Calculated properties

Calculations on Zr2TeO6 (space group P21/c, no. 14) with r²SCAN yield a total magnetic moment per atom of 0.00 μB per atom.